Au10Zn6Ga (P-31m)
functional: r2SCAN meta-GGA
imaginary part of the interband dielectric function at 0.5 eV: 130
imaginary part of the interband dielectric function at 0.75 eV: 65
imaginary part of the interband dielectric function at 1 eV: 48
imaginary part of the interband dielectric function at 1.25 eV: 28
imaginary part of the interband dielectric function at 1.5 eV: 18
imaginary part of the interband dielectric function at 2 eV: 14